Computed values

DFT (LDA) run on cadmium selenide (CdSe), nanosheet finished: mean in-plane Young's modulus of the sheet = 65.46 N/m
SevenNet-0 (machine-learned potential) run on CrMnO4 [Cmmm] finished: lowest optical phonon at the zone centre (negative if imaginary) = 76.48 cm⁻¹
DFT (LDA) run on SrSnBr2I2 [R3m] (remark: doubtful: it includes the strain energy of another functional's geometry) finished: formation energy = -1.56 eV per atom
DFT-PBEsol run on potassium strontium indium phosphide (KSrIn3P4) [No. 215] (remark: doubtful) finished: hole mass (harmonic mean over directions) = 4.029 m_e